CaZnF4 in I41/a, temperature: 300 | Boltzmann equation in the hybrid HSE06 | directionally averaged HSE06 κL at 300 K 2.4 W/m·K | HSE06-BTE phonon thermal conductivity at 300 K, minimised over all directions 2.08 W/m·K | κL,max/κL,min at 300 K (HSE06, BTE) 1.25 | average phonon linewidth as a percentage of frequency at 300 K from a BTE calculation at the HSE06 level 4.82 % | coherence fraction κC/κL at 300 K (HSE06, BTE) 23.43 %
Re2SiO6 in P-31m, temperature: 300 | Boltzmann equation in the hybrid HSE06 | directionally averaged HSE06 κL at 300 K 64.8 W/m·K | HSE06-BTE phonon thermal conductivity at 300 K, minimised over all directions 58.43 W/m·K | κL,max/κL,min at 300 K (HSE06, BTE) 1.16 | average phonon linewidth as a percentage of frequency at 300 K from a BTE calculation at the HSE06 level 0.33 % | coherence fraction κC/κL at 300 K (HSE06, BTE) 0.27 %
YTa3O6 in P-62m, temperature: 300 | Boltzmann equation in the hybrid HSE06 | directionally averaged HSE06 κL at 300 K 37.8 W/m·K | HSE06-BTE phonon thermal conductivity at 300 K, minimised over all directions 13.87 W/m·K | κL,max/κL,min at 300 K (HSE06, BTE) 3.59 | average phonon linewidth as a percentage of frequency at 300 K from a BTE calculation at the HSE06 level 0.42 % | coherence fraction κC/κL at 300 K (HSE06, BTE) 0.43 %
Mg3Ta6O11 in P-3m1, temperature: 300 | Boltzmann equation in the hybrid HSE06 | directionally averaged HSE06 κL at 300 K 18.1 W/m·K | HSE06-BTE phonon thermal conductivity at 300 K, minimised over all directions 15.00 W/m·K | κL,max/κL,min at 300 K (HSE06, BTE) 1.31 | average phonon linewidth as a percentage of frequency at 300 K from a BTE calculation at the HSE06 level 0.86 % | coherence fraction κC/κL at 300 K (HSE06, BTE) 1.39 %
4H-ZnS in P63mc, temperature: 300 | Boltzmann equation in the hybrid HSE06 | directionally averaged HSE06 κL at 300 K 30.7 W/m·K | HSE06-BTE phonon thermal conductivity at 300 K, minimised over all directions 29.82 W/m·K | κL,max/κL,min at 300 K (HSE06, BTE) 1.04 | average phonon linewidth as a percentage of frequency at 300 K from a BTE calculation at the HSE06 level 1.91 % | coherence fraction κC/κL at 300 K (HSE06, BTE) 0.55 %; vs experimental value: ZnS (zincblende, F-43m): thermal conductivity = 0.264 W/(cm K) (273 K)
sulvanite-type copper tantalum sulfide, temperature: 300 | Boltzmann equation in the hybrid HSE06 | directionally averaged HSE06 κL at 300 K 4.8 W/m·K | HSE06-BTE phonon thermal conductivity at 300 K, minimised over all directions 4.80 W/m·K | κL,max/κL,min at 300 K (HSE06, BTE) 1.00 | average phonon linewidth as a percentage of frequency at 300 K from a BTE calculation at the HSE06 level 2.80 % | coherence fraction κC/κL at 300 K (HSE06, BTE) 2.05 %
PoTe3O12 in R-3, temperature: 300 | Boltzmann equation in the hybrid HSE06 | directionally averaged HSE06 κL at 300 K 35.8 W/m·K | HSE06-BTE phonon thermal conductivity at 300 K, minimised over all directions 31.62 W/m·K | κL,max/κL,min at 300 K (HSE06, BTE) 1.39 | average phonon linewidth as a percentage of frequency at 300 K from a BTE calculation at the HSE06 level 0.80 % | coherence fraction κC/κL at 300 K (HSE06, BTE) 2.00 %
Be4WO7 in F-43m, temperature: 300 | Boltzmann equation in the hybrid HSE06 | directionally averaged HSE06 κL at 300 K 40.3 W/m·K | HSE06-BTE phonon thermal conductivity at 300 K, minimised over all directions 40.30 W/m·K | κL,max/κL,min at 300 K (HSE06, BTE) 1.00 | average phonon linewidth as a percentage of frequency at 300 K from a BTE calculation at the HSE06 level 0.60 % | coherence fraction κC/κL at 300 K (HSE06, BTE) 2.00 %
Cs6MgTl6Ge6 in R-3, temperature: 300 | Boltzmann equation in the hybrid HSE06 | directionally averaged HSE06 κL at 300 K 0.23 W/m·K | HSE06-BTE phonon thermal conductivity at 300 K, minimised over all directions 0.21 W/m·K | κL,max/κL,min at 300 K (HSE06, BTE) 1.09 | average phonon linewidth as a percentage of frequency at 300 K from a BTE calculation at the HSE06 level 6.71 % | coherence fraction κC/κL at 300 K (HSE06, BTE) 28.12 %
beta-K2SO4-type dibarium silicate, temperature: 300 | Boltzmann equation in the hybrid HSE06 | directionally averaged HSE06 κL at 300 K 0.90 W/m·K | HSE06-BTE phonon thermal conductivity at 300 K, minimised over all directions 0.77 W/m·K | κL,max/κL,min at 300 K (HSE06, BTE) 1.31 | average phonon linewidth as a percentage of frequency at 300 K from a BTE calculation at the HSE06 level 7.56 % | coherence fraction κC/κL at 300 K (HSE06, BTE) 40.93 %
w-boron nitride in P63mc, temperature: 300 | Boltzmann equation in the hybrid HSE06 | directionally averaged HSE06 κL at 300 K 771.0 W/m·K | HSE06-BTE phonon thermal conductivity at 300 K, minimised over all directions 726.50 W/m·K | κL,max/κL,min at 300 K (HSE06, BTE) 1.09 | average phonon linewidth as a percentage of frequency at 300 K from a BTE calculation at the HSE06 level 0.04 % | coherence fraction κC/κL at 300 K (HSE06, BTE) 0.02 %; vs experimental value: BN (phase not stated): thermal conductivity = 60 W/(m K) (ceramic, 298 to 373 K)
cubic lanthanum(III) oxide in Ia-3, temperature: 300 | Boltzmann equation in the hybrid HSE06 | directionally averaged HSE06 κL at 300 K 6.4 W/m·K | HSE06-BTE phonon thermal conductivity at 300 K, minimised over all directions 6.43 W/m·K | κL,max/κL,min at 300 K (HSE06, BTE) 1.00 | average phonon linewidth as a percentage of frequency at 300 K from a BTE calculation at the HSE06 level 2.43 % | coherence fraction κC/κL at 300 K (HSE06, BTE) 13.28 %
K3NaCa(CN2)3 in R-3m, temperature: 300 | Boltzmann equation in the hybrid HSE06 | directionally averaged HSE06 κL at 300 K 1.36 W/m·K | HSE06-BTE phonon thermal conductivity at 300 K, minimised over all directions 1.28 W/m·K | κL,max/κL,min at 300 K (HSE06, BTE) 1.10 | average phonon linewidth as a percentage of frequency at 300 K from a BTE calculation at the HSE06 level 5.38 % | coherence fraction κC/κL at 300 K (HSE06, BTE) 27.93 %
Cu2Nb4O11 in P21, temperature: 300 | Boltzmann equation in the hybrid HSE06 | directionally averaged HSE06 κL at 300 K 2.39 W/m·K | HSE06-BTE phonon thermal conductivity at 300 K, minimised over all directions 2.12 W/m·K | κL,max/κL,min at 300 K (HSE06, BTE) 1.30 | mean phonon Γ/ω (HSE06, 300 K) 2.8 % | coherence fraction κC/κL at 300 K (HSE06, BTE) 31.23 %
CuZn4O5 in I-4, temperature: 300 | Boltzmann equation in the hybrid HSE06 (remark: without scattering by spins) | directionally averaged HSE06 κL at 300 K 6.2 W/m·K | HSE06-BTE phonon thermal conductivity at 300 K, minimised over all directions 6.00 W/m·K | κL,max/κL,min at 300 K (HSE06, BTE) 1.04
delafossite copper(I) gallium oxide, temperature: 300 | Boltzmann equation in the hybrid HSE06 | directionally averaged HSE06 κL at 300 K 30.9 W/m·K | HSE06-BTE phonon thermal conductivity at 300 K, minimised over all directions 24.13 W/m·K | κL,max/κL,min at 300 K (HSE06, BTE) 1.85 | average phonon linewidth as a percentage of frequency at 300 K from a BTE calculation at the HSE06 level 1.50 % | coherence fraction κC/κL at 300 K (HSE06, BTE) 1.00 %